Calculated properties

W(110) (clean surface), reaction Mo(NMe2)4 → Mo(NMe2)3* + NMe2* (Mo(NMe2)4 = tetrakis(dimethylamido)molybdenum) at a full inhibitor layer of butanethiol (bound by BuSH → C4H9* + S* + ½ H2; 2.7 per nm²), less one molecule per cell,, 1.48 nm² cell / r²SCAN+rVV10 (remark: not checked against measurements; the inhibitors move aside, over an unknown barrier; the top may be a constrained point on the way into the layer) / apparent barrier (transition state vs. separated reactants) -0.20 eV / TS energy on the inhibited surface relative to that on the uninhibited surface, each at its best site 4.61 eV